According to DFT (r2SCAN), MgNi2F6 (P42/mnm) has a net magnetic moment μ of 0.0 μB per atom.

According to DFT (r2SCAN), beta-calcium metaphosphate has a net magnetic moment μ of 0.0 μB per atom.

According to DFT (r2SCAN), BaRu2Ga2B (P4/mmm) has a net magnetic moment μ of 0.0 μB per atom.

According to r²SCAN+rVV10, ThTcGe2 (Pnma) has a net magnetic moment μ of 0.0 μB per atom.

According to HSEsol, Cs10AsNS8Cl4 (Imm2) has a net magnetic moment μ of 0.0 μB per atom.

According to r²SCAN+U, MnP2O7 (P63/m) (remark: the magnetic order is undecided) has a net magnetic moment μ of 0.3 μB per atom.

According to DFT (r2SCAN), LiNbO3-type LiUO3 has a net magnetic moment μ of 0.0 μB per atom.

At the DFT (r2SCAN) level, Ag2FeSnSe4 (Pmn21) shows a net magnetic moment μ of 0.0 μB per atom.

At the r²SCAN+rVV10 level, Ti2V2C3 (R-3m) shows a net magnetic moment μ of 0.0 μB per atom.

At the r²SCAN+D4 level, TbHg2 (P6/mmm) (remark: 4f moments left out; the magnetic order is undecided) shows a net magnetic moment μ of 0.1 μB per atom.

According to DFT (r2SCAN), Mn3Co (Immm) (remark: the magnetic order is undecided) has a net magnetic moment μ of 0.0 μB per atom.

At the r²SCANh level, Ag16Be7MnGe8S32 (I-4) (remark: the magnetic order is undecided) shows a net magnetic moment μ of 0.1 μB per atom.